DFT results

PdTlH2F8 in P-1, #2 was studied in HSE06, where its computed Eg (1L) equals 3.07 eV.